Calculations on intact adsorbed H2 on clean (110) surface of molybdenum (coverage 0.89 per nm²) with r2SCAN on r2SCAN+rVV10 geometries (remark: at best metastable, as a reacted form is lower) yield a surface work function in the presence of the adsorbate of 4.49 eV.
Calculations on intact adsorbed Mo(NMe2)4 on Ru(0001), with a quarter layer of O in hcp hollows (2×2) (coverage 0.99 per nm²) with r2SCAN on r2SCAN+rVV10 geometries (remark: partly dissociated, with a bond stretched by over 18%) yield a surface work function in the presence of the adsorbate of 3.30 eV.
With r2SCAN on r2SCAN+rVV10 geometries, we obtain for intact adsorbed SiF2 on bare Ir(111) (coverage 0.98 per nm²) a surface work function in the presence of the adsorbate of 5.94 eV.